At the TASK on r2SCAN geometries level, SiGe (F-43m) with Cd on 6.25% of the Si sites (1.5×10²¹ cm⁻³) (ordered alloy, periodic array of neutral dopants, at the undoped r2SCAN lattice, no spin-orbit coupling) (remark: not checked against measurements) shows an impurity scattering potential for holes (rms matrix element times cell volume) at q = 0.80 Å⁻¹ and 0.36 eV from the valence band edge of 240 eV Å³. At the LAK on r2SCAN geometries level, Be-doped GaAlAs₂ (P-4m2, 6.25% of Al sites substituted, 6.8×10²⁰ cm⁻³) (ordered alloy, periodic array of neutral dopants, at the undoped r2SCAN lattice, no spin-orbit coupling) (remark: not checked against measurements) shows an impurity scattering potential for holes (rms matrix element times cell volume) at q = 0.55 Å⁻¹ and 0.21 eV from the valence band edge of 10 eV Å³.